Calculated properties

crystal, symmetry, system, functional, remark, result
Fe3RhCo2, P4/mmm, "(110) surface, 4.0 Å film", DFT-HSE06, -, work function 4.35 eV
uranium trialuminide (UAl3), Pm-3m, "(1 1 1) surface plane, 4.9 Å film", MS-PBEl, not the ground state; doubtful: it includes the strain energy of another functional's geometry, surface energy per unit area 1.59 J/m²